Computed values

| crystal | space group | case | functional | remark | result |
|---|---|---|---|---|---|
| Pt atom inserted into amorphous Al₂O₃ | - | mean over cells' lowest sites | HSE06 on r2SCAN geometries | not checked against measurements; a learned potential made the glass; charge or spin leaves the guest in some cells; an electronic state is unsure | (+4/+3) CTL above the VBM 0.04 eV |
| InGaZnO₄ | No. 10 | complex formed by the In vacancy and a H interstitial, with its cations ordered, on the In site with 6 O neighbours at a mean 2.19 Å, net spin 2 μB at charge +2 and 1 μB at charge +1 | r²SCAN | the same atoms are lower as another defect; one vibration describes it poorly; one charge would lose its carrier to a band; from an extrapolated curve; such barriers missed their lab check, and real ones can be far lower | electron capture barrier from Marcus theory (initial charge state +2) 0.11 eV; height of the crossing point above the initial-state minimum in the configuration coordinate diagram, hole capture at q = +1 0.50 eV; Marcus-theory energy barrier to hole capture, initial charge +1 0.36 eV |